Ti2Nb5Ru [Pbam, #55]
functional: DFT-r2SCAN
real dielectric function ε1(633 nm): -4.3
absorptive part ε2 of the complex permittivity for 633 nm light: 25

LaZn2 [Fd-3m, #227]
functional: DFT-r2SCAN
real dielectric function ε1(633 nm): -13
absorptive part ε2 of the complex permittivity for 633 nm light: 29

In3Ga8Sn [P3m1, #156]
functional: DFT-r2SCAN
real dielectric function ε1(633 nm): -55
absorptive part ε2 of the complex permittivity for 633 nm light: 17

Ca6Au5P [Immm]
functional: DFT-r2SCAN
real dielectric function ε1(633 nm): -4.6
absorptive part ε2 of the complex permittivity for 633 nm light: 11

Ca2Pt [P-62m]
functional: DFT-r2SCAN
real dielectric function ε1(633 nm): -8.1
absorptive part ε2 of the complex permittivity for 633 nm light: 13

eta-W4Ni2C
functional: DFT-r2SCAN
real dielectric function ε1(633 nm): 5.1
absorptive part ε2 of the complex permittivity for 633 nm light: 29

Y3Ag2Ga [P4/mmm, #123]
functional: DFT-r2SCAN
real dielectric function ε1(633 nm): -5.0
absorptive part ε2 of the complex permittivity for 633 nm light: 16

Hf2NbPt [P4/mmm, #123]
functional: DFT-r2SCAN
real dielectric function ε1(633 nm): -7.2
absorptive part ε2 of the complex permittivity for 633 nm light: 22

LaMg4Ir [Pmma, #51]
functional: DFT-r2SCAN
real dielectric function ε1(633 nm): -9.2
absorptive part ε2 of the complex permittivity for 633 nm light: 14

AgZn2Al3 [Cmc21, #36]
functional: DFT-r2SCAN
real dielectric function ε1(633 nm): -14
absorptive part ε2 of the complex permittivity for 633 nm light: 44

Y4TeSe3 [Pm-3m, #221]
functional: r²SCAN+rVV10
real dielectric function ε1(633 nm): -4.6
absorptive part ε2 of the complex permittivity for 633 nm light: 2.1

Zr8C5 [R-3m]
functional: DFT-r2SCAN
real dielectric function ε1(633 nm): 2.4
absorptive part ε2 of the complex permittivity for 633 nm light: 14

Sr2AuN [Cmcm, #63]
functional: DFT-r2SCAN
real dielectric function ε1(633 nm): 5.4
absorptive part ε2 of the complex permittivity for 633 nm light: 16

SrPd2Ge2 [I4/mmm]
functional: DFT-r2SCAN
real dielectric function ε1(633 nm): -4.3
absorptive part ε2 of the complex permittivity for 633 nm light: 11

Sc7Ru3 [C2/m, #12]
functional: DFT-r2SCAN
real dielectric function ε1(633 nm): 4.0
absorptive part ε2 of the complex permittivity for 633 nm light: 28

Er2Ni2Ga [Immm, #71]
functional: DFT-r2SCAN
real dielectric function ε1(633 nm): -1.5
absorptive part ε2 of the complex permittivity for 633 nm light: 18

HfZr3 [Pmmn, #59]
functional: DFT-r2SCAN
real dielectric function ε1(633 nm): -2.1
absorptive part ε2 of the complex permittivity for 633 nm light: 30

TiRhAu [Imm2, #44]
functional: DFT-r2SCAN
real dielectric function ε1(633 nm): 19
absorptive part ε2 of the complex permittivity for 633 nm light: 24

Y4SnSe2S [Imma, #74]
functional: r²SCAN+rVV10
real dielectric function ε1(633 nm): 3.4
absorptive part ε2 of the complex permittivity for 633 nm light: 7.7

Y2MgAu3 [P-3m1, #164]
functional: DFT-r2SCAN
real dielectric function ε1(633 nm): -7.3
absorptive part ε2 of the complex permittivity for 633 nm light: 7.0

Sr2Rh3Ge2 [Pmma]
functional: DFT-r2SCAN
real dielectric function ε1(633 nm): -1.3
absorptive part ε2 of the complex permittivity for 633 nm light: 18

Ir3In2Sn2 [C2/m, #12]
functional: DFT-r2SCAN
real dielectric function ε1(633 nm): -2.7
absorptive part ε2 of the complex permittivity for 633 nm light: 14

Sr3Pd20Ge6 [Fm-3m, #225]
functional: DFT-r2SCAN
real dielectric function ε1(633 nm): -5.3
absorptive part ε2 of the complex permittivity for 633 nm light: 15

MgCrB4 [I-4m2, #119]
functional: DFT-r2SCAN
real dielectric function ε1(633 nm): 7.2
absorptive part ε2 of the complex permittivity for 633 nm light: 13